Calculated properties

| Compound | Symmetry | Case | Functional | Remark | Result | measured |
|---|---|---|---|---|---|---|
| MgVN2 | R-3m | - | PBEsol | without LO-TO splitting | highest phonon wavenumber at q = 0 (without LO–TO splitting) 714 cm^-1 | - |
| Pd2Au2Sn | I4/mmm | using the Pd2Au2Al cell parameters | r2SCAN | - | DOS near EF (about ±0.2 eV) 0.322 states/eV per atom; orientationally averaged unscreened plasma frequency 6.888 eV; intraband plasma energy for polarisation parallel to the basal plane 6.909 eV; c-axis unscreened plasma energy 6.847 eV; directionally averaged resistivity–mean free path product 10.05 10⁻¹⁶ Ω m²; ρλ figure of merit for basal-plane transport 9.354 10⁻¹⁶ Ω m² | - |
| Cu2In4SbPTe4 | C222 | - | r2SCAN | - | calculated band gap Eg 0.2 eV | - |
| MgYPt4 | F-43m | - | HSE06 | - | calculated band gap Eg 0.0 eV | - |
| ZrTiS4 | Imma | - | LDA | - | formation enthalpy -1.6 eV/atom | - |
| ZnHg3S4 | Amm2 | - | Stillinger-Weber (force field) | - | cell volume per atom 26 Å³/atom | - |
| HfW3C2As2 | P3m1 | on the lattice of HfTa3C2As2 | r²SCAN+rVV10 | - | DOS near EF (about ±0.2 eV) 0.466 states/eV per atom | - |
| Cs4H4TeSSe2 | Cm | - | PBEsol | - | density ρ 3.583 g/cm^3; average nearest-neighbour interatomic distance 2.090 Å; lattice parameter a 9.300 Å; b 11.67 Å; cell length c 8.002 Å; conventional unit-cell parameter β 114.4 deg | - |
| manganese tantalate | C2/m | using the MnV2O6 cell parameters | r2SCAN | - | largest on-site spin moment 4.223 μB | - |
| ScHf3Nb2 | P-62m | - | rev-vdW-DF2 | - | DOS near EF (about ±0.2 eV) 1.209 states/eV per atom | - |
| Ag2HfWO6 | R-3 | - | r2SCAN | - | density ρ 9.139 g/cm^3; average nearest-neighbour interatomic distance 2.037 Å; lattice parameter a 5.535 Å; cell length c 13.85 Å; Ag-site bond length averaged over the 3 nearest neighbours 2.411 Å | - |
| BaPtSn2 | R-3m | - | r2SCAN | - | density ρ 8.309 g/cm^3; average nearest-neighbour interatomic distance 2.948 Å; lattice parameter a 4.540 Å; cell length c 19.14 Å; Pt-site bond length averaged over the 6 nearest neighbours 2.767 Å | - |
| Na2Sc2S3Te | C2 | - | PBEsol | - | calculated Eg (direct) 2.463 eV | - |
| TaNb2Ge6 | C222 | - | vdW-DF3-opt1 | - | cell volume per atom 16 Å³/atom | - |
| silver aluminium telluride | R-3m | using the InAlTe2 cell parameters | HSE06 | - | calculated band gap Eg 0.0 eV | unstrained AgAlTe2 (chalcopyrite, I-42d): band gap = 2.27 eV (300 K) |
| Mo2ReSSe5 | Cm | - | optB86b-vdW | doubtful: it includes the strain energy of another functional's geometry | formation enthalpy -0.5 eV/atom | - |